First-principles data

formula	symmetry	system	theory	remark	result
ZrGeO₄	Cmmm	-	HLE16	-	mean electronic relative permittivity 4.470; long-wavelength refractive index (mean over directions) 2.114
CsKAuSb	P21/m	at 2 GPa	PBEsol	doubtful	mean electronic relative permittivity 8.357; long-wavelength refractive index (mean over directions) 2.891
NaLaS2	R-3m	-	r2SCAN	-	mean electronic relative permittivity 4.748; long-wavelength refractive index (mean over directions) 2.179; birefringence (extraordinary less ordinary index) -0.253
Rb₂CaThSe₄	P2/m	-	r2SCAN	-	mean electronic relative permittivity 4.529; long-wavelength refractive index (mean over directions) 2.128
Zn4HfSn3O12	P-1	-	r²SCAN+D3(BJ)	-	mean electronic relative permittivity 4.464; long-wavelength refractive index (mean over directions) 2.113
CsCl₃	R3̄m	-	AM05	-	mean electronic relative permittivity 3.259; long-wavelength refractive index (mean over directions) 1.805; birefringence (extraordinary less ordinary index) 0.628
Ga2Al2NP3	C2	-	PBEsol	doubtful	mean electronic relative permittivity 9.370; long-wavelength refractive index (mean over directions) 3.061
Cs₅HBr₂F₂	C2/m	-	PBEsol	-	mean electronic relative permittivity 2.745; long-wavelength refractive index (mean over directions) 1.657